Calculated properties

| Crystal | Symmetry | System | Functional | Remark | Net spin on all the As atoms [electrons] | Net spin on all the C atoms [electrons] | Net spin on all the O atoms [electrons] | Net spin on all the Si atoms [electrons] |
|---|---|---|---|---|---|---|---|---|
| alpha-quartz SiO2 | P3221 | As on Si's site next to C on Si's site, charge 0, spin 1/2, about C1 symmetry | r2SCAN on HSE06 geometries | this charge is never the stable one | 0.37 | 0.00 | 0.63 | 0.01 |